When AlSiS in R-3m, No. 166 is calculated with HSE06+D3(BJ), the calculated band-gap energy is 1.54 eV.

When HgTlAlSeTe$_3$ in P1, No. 1 is calculated with PET-OMAD-S (machine-learned potential), the K$_0$ is 27 GPa.

When scandium copper nickel boride (ScCu$_2$NiB) in P4/mmm, No. 123 is calculated with HSE06, the density of states within about 0.2 eV of the Fermi energy is 0.330 states/eV per atom.

We ran PET-OMat-S (machine-learned potential) on scandium titanium boride (ScTi$_2$B$_6$) in P6/mmm, No. 191 (remark: without LO-TO splitting) and found that its top zone-centre optical mode is 885 cm⁻¹.

When RbCN in Pmmn, No. 59 is calculated with HSE06, the minimum optical phonon frequency ω$_{min}$ at the Γ point (imaginary modes negative) is 40.38 cm⁻¹.

When HfZrB4 in P6/mmm is calculated with AM05 (remark: doubtful: it includes the strain energy of another functional's geometry), the ΔH$_f$ is -1.14 eV atom⁻¹.

When Ba4MgS5 in R-3m is calculated with PET-OMAD-S+D3(BJ) (machine-learned potential), the modulus of rigidity (Hill average) is 24.20 GPa, the Hill Young's modulus E$_H$ is 63.09 GPa, the C$_{11}$ is 75.40 GPa, the C$_{12}$ is 39.67 GPa, the C$_{13}$ is 41.62 GPa and the C$_{33}$ is 86.71 GPa.

We ran HSE03+SOC on AgZn3 in I4/mmm (on the lattice of PdZn3) and found that its calculated band-gap energy is 0.00 eV. As measured, unstrained Ag0.25Zn0.75 (alloy, P63/mmc) has a band gap of 0 eV (a metal, no gap).

When alpha-AgGaO2 in R-3m is calculated with HSE06+BSE, the optical transition energy (median) is 5.448 eV.

When WAs$_2$ (tungsten diarsenide) in C2/m, No. 12 (+2.4% biaxial strain in the (010) plane, other dimensions held) is calculated with r²SCAN (remark: without LO-TO splitting), the top zone-centre optical mode is 257 cm⁻¹.

We ran HSE12 on Ba2ZnGe in R3m and found that its volume per atom is 38.7 A^3/atom.

When Ba3Ga2O6 in I4/mmm is calculated with MACE-MPA-0 (machine-learned potential), the ΔH$_f$ is -2.42 eV atom⁻¹.

When Zn$_7$S$_2$Se$_3$Te$_2$ in R3m, No. 160 is calculated with Stillinger-Weber (force field) (remark: without LO-TO splitting), the top zone-centre optical mode is 423 cm⁻¹.

We ran r2SCAN+D3(BJ)-ATM on NbSeS in Pm and found that its volume per atom is 21.2 A^3/atom.

When InGa$_2$P$_2$As in I-4m2, No. 119 (at 2 GPa) is calculated with HSE12, the calculated band-gap energy is 2.03 eV.

We ran LDA on H4GeNCl3 in R3 and found that its volume per atom is 15.8 A^3/atom.